DFT results

Compound & Symmetry & Case & Method & Remark & Result \\
\hline
tetragonal Zr2As & I4/mmm, no. 139 & -2% [001] uniaxial strain & PET-OMAD-S (machine-learned potential) & - & lowest optical phonon frequency at Γ (imaginary shown as negative) 94.95 cm-1 \\
BaSr3H4P4 & Imm2 & - & HSE06 hybrid DFT & - & computed band gap Eg 1.95 eV \\
orthorhombic SrZnInAl2 & Imm2, no. 44 & - & GGA-PBEsol & - & longitudinal sound speed in the polycrystalline material 4.787 km/s; transverse elastic wave velocity in the polycrystal 2.916 km/s; Debye temperature from elastic constants 342.2 K \\
tetragonal TiAu2Cu & P4/mmm, no. 123 & - & AM05 & - & average volume per atom 15.2 Å^3/atom \\
trigonal Ba3HfZr2O9 & P-3m1, no. 164 & under +1.12% shear between [0001] and [11-20] & HSE06 hybrid DFT & - & computed min. direct gap 5.037 eV; strain energy Es 0.639 meV/atom; shearing stress 1.247 GPa \\
orthorhombic LuTi2AlGa3 & Fmm2, no. 42 & - & PET-OMAD-S (machine-learned potential) & - & Hill shear modulus 52.01 GPa; modulus of elasticity (Hill average) 131.5 GPa; highest Γ-point phonon frequency of the simulation cell 345.9 cm-1; enthalpy of mixing ΔH_mix from the I4/mmm end members LuTi2Ga4 and LuTi2Al4 -4.891 meV/atom; Poisson's ratio (Voigt–Reuss–Hill average) 0.264; longitudinal sound speed in the polycrystalline material 4.775 km/s \\
hexagonal ZrAu3 & P63/mmc, no. 194 & - & GGA-PBEsol & - & bulk modulus 164 GPa \\
trigonal Ca2Al2S2Se3 & P-3m1, no. 164 & - & DFT-LDA & - & average volume per atom 23.7 Å^3/atom \\
Ru3Ir & Pmm2 & - & HSE06 hybrid DFT & doubtful: it includes the strain energy of another functional's geometry & energy relative to the P63/mmc phase 12.36 meV/atom \\
cubic SnSe2 & Pa-3, no. 205 & - & HSE06 hybrid DFT & without LO-TO splitting & highest optical phonon frequency at Γ 273 cm-1 \\
monoclinic InGa3N3Sb & Pm, no. 6 & - & PET-OMat-S (machine-learned potential) & - & lowest optical phonon frequency at Γ (imaginary shown as negative) 63.86 cm-1 \\
tetragonal Be4CdTe5 & I-4m2, no. 119 & - & DFT-LDA & - & direction-averaged hole mass mh (harmonic mean) 0.307 m_e \\
monoclinic Ba2CaPbTe4 & P2/m, no. 10 & - & GGA-PBEsol & - & computed min. direct gap 1.669 eV \\
triclinic Ge2AlGa3O8 & P1, no. 1 & - & MACE-MPA-0 (machine-learned potential) & - & bulk modulus 50 GPa \\
monoclinic GaSb3SeTe5 & Pm, no. 6 & - & r2SCAN+D3(BJ) & - & avg. NN distance at the Ga site (6 neighbors) 2.963 angstrom \\
trigonal Ta2Nb3VC6 & P3m1, no. 156 & - & HSE06 hybrid DFT & - & density of electronic states g(E) within roughly 0.4 eV on either side of the Fermi level 0.304 states/eV per atom \\